Simulation summary

Within r2SCAN+rVV10 with HSE06 band edges, orthorhombic CsO(011) with an orthorhombic RbO(011) overlayer is found to have a valence offset (film less substrate) of -0.0572 eV and a conduction offset (film less substrate) of 0.214 eV.

cubic NaH(100) with a TiO₂(100) (P4₂/mnm) overlayer was studied in r2SCAN+rVV10 with HSE06 band edges, where its valence offset (film less substrate) equals -2.55 eV and its conduction offset (film less substrate) equals -4.07 eV.

Within r2SCAN+rVV10 with HSE06 band edges, F-43m AlSb(111)A on R-3m Sb2Te3(0001), fit 2 is found to have a valence offset (film less substrate) of 0.477 eV and a conduction offset (film less substrate) of 1.82 eV.

Within r2SCAN+rVV10 with HSE06 band edges, cubic Li₂S(110) with a cubic ZnSe(110) overlayer, fit 2 is found to have a valence offset (film less substrate) of 0.925 eV and a conduction offset (film less substrate) of -1.06 eV.

Within r2SCAN+rVV10 with HSE06 band edges, monoclinic Ga₂O₃(100) with a cubic MgSe(100) overlayer is found to have a valence offset (film less substrate) of 2.66 eV and a conduction offset (film less substrate) of 1.03 eV.

Within r2SCAN+rVV10 with HSE06 band edges, monoclinic Bi₂Ti₄O₁₁(201) with a cubic CeO₂(111) overlayer is found to have a valence offset (film less substrate) of 0.0650 eV and a conduction offset (film less substrate) of -0.0144 eV.

hexagonal InGaO₃(0001) with a trigonal MgBr₂(0001) overlayer was studied in r2SCAN+rVV10 with HSE06 band edges, where its valence offset (film less substrate) equals -0.0345 eV and its conduction offset (film less substrate) equals 2.13 eV.

Within r2SCAN+rVV10 with HSE06 band edges, P4/nmm PbBrF(001) on Fm-3m PbS(100) is found to have a valence offset (film less substrate) of -3.42 eV and a conduction offset (film less substrate) of -0.599 eV.